Calculated properties

Calculations on orthorhombic YPd5Ga7 (No. 44) with r2SCAN meta-GGA yield a DOS(EF) of 0.33 per eV per atom. Calculations on orthorhombic CuPt3O6 (No. 65) with r2SCAN+U yield a ⟨q_Bader⟩(Cu) of 1.19 e, a ⟨q_Bader⟩(Pt) of 1.42 e and a ⟨q_Bader⟩(O) of -0.91 e. With r2SCAN meta-GGA, we obtain for tetragonal Zr2PdGa8 (No. 123) a number of 4p electrons per gallium atom in filled states of 2.0 and a centroid of the occupied Ga 4p PDOS (EF = 0) of -4.22 eV. Calculations on PdPtIn2 (Fm-3m) with r2SCAN meta-GGA yield a DOS(EF) of 0.31 per eV per atom. Calculations on monoclinic Hf5NbC5 (No. 12) with r2SCAN meta-GGA yield an optical dielectric constant (real part, 633 nm) of 3.9 and an imaginary part of the dielectric constant at a wavelength of 633 nm of 18. With r2SCAN meta-GGA, we obtain for hexagonal ScMgIn (No. 194) a ⟨q_Bader⟩(Sc) of 1.32 e, a ⟨q_Bader⟩(Mg) of 1.40 e and a ⟨q_Bader⟩(In) of -2.71 e. With r2SCAN meta-GGA, we obtain for K2GdIrO6 (Fm-3m) a μ0M of 0.41 T and a spin polarization of the density of states at the Fermi level of -83 %. With r2SCAN meta-GGA, we obtain for monoclinic Mg2Rh3O8 (No. 12) a magnetization M of 0.00 μ_B/atom.